Al(001)/Ti-ended TiB2(0001) | r²SCAN+rVV10 | work of separation 4.26 J/m² | work of adhesion (at most twice the metal's surface energy) 2.39 J/m² | contact angle 0 degrees | spacing 2.17 Å